Mg2Sn2PAs3 (Pm)
functional: r2SCAN
volume: 27.0 Å³ per atom

MnFeCo2Pb2 (Pmc21, #26)
functional: PBEsol
calculated band gap: 0.00 eV